r2SCAN meta-GGA gives tetragonal CaNbRh2(110) (P4/mmm, no. 123) (8.9 Å thick film) a work function Φ of 3.58 eV.

MACE-MPA-0 (machine-learned potential) predicts that trigonal SrMgIrO6 (P312, no. 149) has a G_VRH of 28.16 GPa, a VRH Young's modulus of 75.27 GPa, an elastic stiffness coefficient c11 of 127.8 GPa, an elastic stiffness coefficient c12 of 66.87 GPa, an elastic stiffness coefficient c13 of 54.22 GPa and an elastic stiffness coefficient c33 of 96.06 GPa.

PET-OMat-S (machine-learned potential) predicts that As(Se) in tetragonal NpOSe (P4/nmm, no. 129) (1-in-8 replacement) has a substitutional energy of 1.64 eV.

HSE06 hybrid DFT predicts that rhombohedral InSbGeTe4 (R3m, no. 160) has a calculated largest Eg near the Fermi energy of 0.448 eV and a calculated HOMO-LUMO gap of 0.448 eV.

DFT-LDA predicts that rhombohedral UPt(11-20) (R-3m, no. 166) (5.7 Å thick film) has a DOS within ~0.2 eV of EF of 2.460 states/eV per atom, a spin polarisation near the Fermi level of 20.76 % and a max. atomic spin moment ms of 1.272 μ_B.

HSE06 hybrid DFT gives orthorhombic NbW3 (Immm, no. 71) (remark: doubtful: the average over energy may be far from the value at the Fermi level itself, and can even change the other way) a DOS within ~0.4 eV of EF of 0.340 states/eV per atom.

r2SCAN+rVV10 predicts that trigonal LaPbSbO6(11-20) (P312, no. 149) (10.9 Å thick film) has a conduction band minimum below the vacuum level of 4.89 eV.

r2SCAN+D3(BJ) gives Bi(Te) in hexagonal ordered In0.5Ga0.5S0.5Te0.5 (P-6m2, no. 187) (1-in-8 replacement) a substitutional energy of 1.15 eV.

B1WC predicts that MgAl6HfN8 (C2/m) has a calculated largest Eg near the Fermi energy of 2.420 eV and a calculated HOMO-LUMO gap of 2.420 eV.

DFT (PBEsol) gives monoclinic CsTeSe3(001) (P21/c, no. 14) (13.1 Å thick film) a VBM depth below vacuum of 3.59 eV.

r2SCAN meta-GGA predicts that As(Al) (next to 9 Al and 3 Mo) in rhombohedral MoAl5 (R-3c, no. 167) (1-in-40 replacement) has a cell length a of 4.904 Å, a unit cell dimension c of 26.27 Å, an average distance from the dopant site to its 12 nearest neighbors of 2.798 Å and a lattice volume change on a per-atom basis of 0.292 %.

HSE06 hybrid DFT predicts that Ge(Ga) (next to 4 Sb) in tetragonal ordered GaP0.2Sb0.8 (I-4, no. 82) (1-in-20 replacement) (remark: doubtful: it includes the strain energy of another functional's geometry) has a substitutional energy of 1.29 eV.